Simulation summary

Within DFT (r2SCAN), the BeMgSe2 (320) surface (Pna21, No. 33) is found to have an E_surf of 0.46 J m-2. Within DFT (r2SCAN), the PdV20Si4C7 (101) surface (Cmm2, No. 35) is found to have an E_surf of 2.65 J m-2. the AlNiCe (10-10) surface (P-62m, No. 189) (spin polarization neglected) was studied in DFT (r2SCAN), where its E_surf equals 1.54 J m-2. the spinel cadmium indium selenide (110) surface was studied in r2SCAN+rVV10 (remark: may be polar), where its E_surf equals 0.55 J m-2.